First-principles data

Calculations on Ca on Ga's site next to a vacancy of N in wurtzite GaN (space group P63mc) (charge +1, spin 1/2, about Cs symmetry, nucleus: N with 4 Ga at 1.90 to 1.97 Å, 1.9 Å from the atom with the most spin, mean of 2 alike) with DD-PBE0 on HSE06 geometries yield an isotropic part of the nitrogen-14 hyperfine tensor of 6.72 MHz, a nitrogen-14 anisotropic hyperfine parameter (A∥ − a)/2 of 1.72 MHz, a quadrupolar coupling constant CQ for nitrogen-14 of 0.76 MHz and a Voronoi spin population of the atom of 0.033 electrons.

Calculations on a vacancy–Be defect pair (V_N–Be_B) in hexagonal boron nitride (at the measured lattice, charge -1, spin 1/2, about C2v symmetry, nucleus: N with 3 B at 1.44 to 1.45 Å, 3.35 Å from the atom with the most spin, mean of 4 alike) with HSE06 yield an isotropic part of the nitrogen-14 hyperfine tensor of 1.95 MHz, a nitrogen-14 anisotropic hyperfine parameter (A∥ − a)/2 of 0.44 MHz, a quadrupolar coupling constant CQ for nitrogen-14 of -0.14 MHz, an asymmetry of the EFG tensor of 0.05, a Voronoi spin population of the atom of 0.011 electrons and an integrated s spin density inside the atomic PAW sphere of 0.001 electrons.

With PBEsol on HSE06 geometries, we obtain for a Ge–B defect pair (Ge_Si–B_Si) in beta-trisilicon tetranitride (space group #176) (charge 0, spin 1/2, about Cs symmetry, nucleus: N with 3 Si at 1.74 to 1.75 Å, 2.81 Å from the atom with the most spin, mean of 2 alike) an isotropic part of the nitrogen-14 hyperfine tensor of 3.69 MHz, a nitrogen-14 anisotropic hyperfine parameter (A∥ − a)/2 of 4.70 MHz, a quadrupolar coupling constant CQ for nitrogen-14 of -1.39 MHz and a Voronoi spin population of the atom of 0.089 electrons.

With r2SCAN on HSE06 geometries, we obtain for a vacancy–Si defect pair (V_N–Si_Al) in 2H-aluminium nitride (charge -1, spin 1/2, about Cs symmetry, nucleus: N with 4 Al at 1.88 to 2.00 Å, 2.0 Å from the atom with the most spin, mean of 2 alike) (remark: in a test radical the isotropic part was over 25% off the all-electron value) an isotropic part of the nitrogen-14 hyperfine tensor of 18.9 MHz and a nitrogen-14 anisotropic hyperfine parameter (A∥ − a)/2 of 1.43 MHz.

With r2SCAN on HSE06 geometries, we obtain for a N–N defect pair (N_O–N_O) in tetragonal ZrSiO4 (zirconium(IV) silicate) (space group #141) (charge -1, spin 1/2, about C1 symmetry, nucleus: N with 1 Si at 1.66 Å and 2 Zr at 2.04 to 2.19 Å, part of the defect, 2.76 Å from the atom with the most spin) (remark: this charge is never the stable one; in a test radical the isotropic part was over 25% off the all-electron value) an isotropic part of the nitrogen-14 hyperfine tensor of 14.3 MHz and a nitrogen-14 anisotropic hyperfine parameter (A∥ − a)/2 of 7.94 MHz.

With PBEsol on HSE06 geometries, we obtain for a F–F defect pair (F_O–F_O) in sinoite (disilicon dinitride oxide) (charge -1, spin 1/2, about Cs symmetry, nucleus: N with 3 Si at 1.72 to 1.77 Å, 1.77 Å from the atom with the most spin, mean of 2 alike) (remark: this charge is never the stable one) an isotropic part of the nitrogen-14 hyperfine tensor of 17.7 MHz, a nitrogen-14 anisotropic hyperfine parameter (A∥ − a)/2 of 1.62 MHz, a quadrupolar coupling constant CQ for nitrogen-14 of -2.30 MHz and a Voronoi spin population of the atom of 0.041 electrons.

Calculations on a N–Cl defect pair (N_C–Cl_C) in 4H-carborundum (4H polytype, charge -1, spin 1/2, on the hexagonal site of C and the hexagonal site of C, about C1 symmetry, nucleus: N with 3 Si at 1.75 to 1.78 Å, part of the defect, 3.54 Å from the atom with the most spin) with PBEsol on HSE06 geometries yield an isotropic part of the nitrogen-14 hyperfine tensor of 1.57 MHz, a nitrogen-14 anisotropic hyperfine parameter (A∥ − a)/2 of 0.09 MHz, a quadrupolar coupling constant CQ for nitrogen-14 of -1.91 MHz and a Voronoi spin population of the atom of 0.003 electrons.